Simulation summary

Calculations on the point defect Nb(Zn) in cubic ZnSe with DD-RSH-CAM yield a PL band width W(300 K) for electron capture by the +2 state of 0.32 eV. Calculations on the point defect Sn(Mg) in ordered Mg₀.₁₂₅Zn₀.₈₇₅Se in #216 (alloy with an ordered atomic arrangement) with DD-RSH-CAM yield an emission linewidth at 300 K for hole capture by the +1 charge state of 0.41 eV. With HSE, we obtain for Bi on Al's site in Al4Sb3As in P-43m (an ordered alloy) a PL band width W(300 K) for electron capture by the +1 state of 0.18 eV. With HSE, we obtain for Pd on Ta's site in B-Ta2O5 in C2/c an emission linewidth at 300 K for hole capture by the -2 charge state of 0.72 eV. With HSE, we obtain for the point defect Mnᵢ in zinc blende AlP (remark: a lower state may be missing; this method missed its lab check on levels) an emission linewidth at 300 K for hole capture by the +1 charge state of 0.29 eV. With DD-RSH-CAM, we obtain for N on S's site in Zn4SeS3 in P-43m (an ordered alloy) (remark: not converged with the cell's size; this method missed its lab check on levels) a PL band width W(300 K) for electron capture by the 0 state of 0.45 eV. Calculations on the point defect Mo(Cd) in cubic CdTe with DD-RSH-CAM yield an emission linewidth at 300 K for hole capture by the 0 charge state of 0.29 eV. Calculations on the point defect Sb(Mg) in ordered Mg₀.₂₅Zn₀.₇₅Se in #215 (alloy with an ordered atomic arrangement) with DD-RSH-CAM yield a PL band width W(300 K) for electron capture by the +2 state of 0.34 eV. Calculations on the point defect Mn(Zr) in ordered Hf₀.₅Zr₀.₅O₂ in #4 (alloy with an ordered atomic arrangement) with HSE (remark: this method missed its lab check on levels) yield a PL band width W(300 K) for electron capture by the -1 state of 0.82 eV. Calculations on the point defect Nb(Ba) in rhombohedral BaTiO₃ in #160 with HSE yield an emission linewidth at 300 K for hole capture by the +2 charge state of 0.68 eV. With DD-RSH-CAM, we obtain for interstitial P in Al2SbAs in P-4m2 (an ordered alloy) (remark: a lower state may be missing; this method missed its lab check on levels) an emission linewidth at 300 K for hole capture by the -1 charge state of 0.29 eV. With HSE, we obtain for the point defect Pd(Al) in Al₇BN₈ in #8 (ordered alloy, Wyckoff position 4b, coordinated by 4 N at an average distance of 1.90 Å) a PL band width W(300 K) for electron capture by the 0 state of 0.60 eV. With HSE, we obtain for interstitial Fe in ferroelectric LiTaO3 in R3c (remark: a lower state may be missing; the guest may have taken a host atom's site; this method missed its lab check on levels) an emission linewidth at 300 K for hole capture by the +2 charge state of 0.69 eV. With DD-RSH-CAM, we obtain for the point defect Pd(In) in ordered In₀.₇₅Al₀.₂₅As in #215 (alloy with an ordered atomic arrangement) a PL band width W(300 K) for electron capture by the 0 state of 0.22 eV. With HSE, we obtain for the point defect K(Y) in YAG (Y₃Al₅O₁₂) in #230 a PL band width W(300 K) for electron capture by the -1 state of 0.74 eV. With DD-RSH-CAM, we obtain for interstitial Pd in zinc-blende CdS in F-43m (remark: a lower state may be missing; this method missed its lab check on levels) an emission linewidth at 300 K for hole capture by the 0 charge state of 0.37 eV. Calculations on the point defect Au(Cd) in hexagonal CdSe with HSE yield a PL band width W(300 K) for electron capture by the 0 state of 0.24 eV. With DD-RSH-CAM, we obtain for the point defect Er(Mg) in sellaite (MgF₂) (remark: a lower state may be missing; this method missed its lab check on levels) an emission linewidth at 300 K for hole capture by the 0 charge state of 0.81 eV. With HSE, we obtain for Re on W's site in WO3 in P21/c (remark: not converged with the cell's size; a lower state may be missing; a charge may not be stable) an emission linewidth at 300 K for hole capture by the 0 charge state of 0.63 eV. With HSE, we obtain for Ir on Si's site in ZrSiO4 in I41/amd an emission linewidth at 300 K for hole capture by the -1 charge state of 0.64 eV. With HSE, we obtain for Bi on Al's site in InAl3As4 in P-43m (an ordered alloy) a PL band width W(300 K) for electron capture by the +1 state of 0.22 eV. With DD-RSH-CAM, we obtain for Sb on Cd's site in Mg3CdTe4 in P-43m (an ordered alloy) an emission linewidth at 300 K for hole capture by the 0 charge state of 0.51 eV. Calculations on the point defect Ir(Zn) in cubic ZnTe with HSE yield an emission linewidth at 300 K for hole capture by the -1 charge state of 0.33 eV. With HSE, we obtain for Nb on Ge's site in rutile GeO2 in P42/mnm (remark: this method missed its lab check on levels) an emission linewidth at 300 K for hole capture by the 0 charge state of 0.68 eV.